Simulation summary

formula  space group  system  functional  remark  result
cubic Y2O3  Ia-3  Cu on Y's site, in its lowest form at each charge  DFT-HSE06  the supercell may bias an open shell's anisotropy; not checked against measurements  ΔE<sub>f</sub> (q = -1, E<sub>F</sub> = E<sub>VBM</sub>) at a hydrostatic volume change ΔV/V<sub>0</sub> = -1.5% -42 meV; ΔE<sub>f</sub> (q = -1, E<sub>F</sub> = E<sub>VBM</sub>) at a hydrostatic volume change ΔV/V<sub>0</sub> = +1.5% 32 meV; change in defect formation energy at -2% biaxial strain in the (001) plane, most favorable orientation, charge state -1, Fermi level at the VBM -109 meV; change in defect formation energy at +2% biaxial strain in the (001) plane, most favorable orientation, charge state -1, Fermi level at the VBM -47 meV; E<sub>form</sub>(ε = -1%) − E<sub>form</sub>(ε = 0), uniaxial σ ∥ [110], q = -1, E<sub>F</sub> = E<sub>V</sub>, lowest-energy orientation -59 meV; E<sub>form</sub>(ε = +1%) − E<sub>form</sub>(ε = 0), uniaxial σ ∥ [110], q = -1, E<sub>F</sub> = E<sub>V</sub>, lowest-energy orientation -41 meV
baddeleyite (zirconia)  -  Zr<sub>i</sub>, charge +4, atom: Zr with 7 O at 1.98 to 2.47 Å and 1 Zr at 2.69 Å, part of the defect  r²SCAN ΔSCF  such values missed their lab check, which had only other elements  Zr 3d core-level shift relative to the perfect crystal 0.39 eV; initial-state component of the zirconium 3d XPS chemical shift, referenced to the defect-free host 0.52 eV; ΔE<sub>B</sub>(Zr 3d) due to final-state effects (vs. the pristine host) -0.13 eV